First-principles data

| Compound | Case | Method | Remark | Shift of the electron barrier (positive if the effective work function rises) [eV] |
|---|---|---|---|---|
| interstitial Cl in a stack of orthorhombic Hf0.5Zr0.5O2 between TiN(111) electrodes with 5.6 more O per nm² | interface 1, 1.5 Å from the electrode's surface plane, 6.3×10¹³ /cm² | HSE06 | one site in one model; the defect moves or rebonds away from this site; run without spin; only its sign was checked against measurements | -0.15 |